{"formula": "fluorinated monoclinic HfO2(-111), with 18.3 F per nm²", "case": "top Hf atom (originally bonded to already come out onto the surface, 6.3 Å from its site, and has 6 F) carrying 3 Me2amd (the surface has 3 F fewer; Me2amd = N,N'-dimethylacetamidinate), in a rebuilt form of the surface, 1.31 nm² cell", "xc": "r²SCAN+rVV10", "remark": "the surface has many rebuilt forms, and lower ones may exist; the surface is metastable, as it has a lower form", "Bader atomic charge of Hf [e]": 2.65, "sum of the Bader charges of the ligands [e]": -1.61, "displacement of the Hf atom away from the surface [angstrom]": 0.07, "shortest hafnium–surface bond length [angstrom]": 2.18, "number of surface bonds retained by the Hf atom": 2}